Simulation summary

Q: What does r2SCAN+rVV10 give for Ba2PdCu (R3m, rhombohedral)?
A: The volume is 36.2 Å3/atom.

Task: estimate the r2SCAN+rVV10 result for Rb3Al2AsSe3 (Pnma, orthorhombic).
Answer: volume 31.1 Å3/atom